Task: estimate the r2SCAN+rVV10 result for the etch step *RuOF + *F → RuOF2(g) (the Ru is an adatom, and takes F from the terrace) on Ru(0001) with a terrace F coverage of 1.0 nm⁻² (1.01 nm² cell) (remark: not checked against measurements; the open-shell product is less sure).
Answer: overall activation barrier including product desorption (maximum energy increase from any state to a subsequent one) 4.76 eV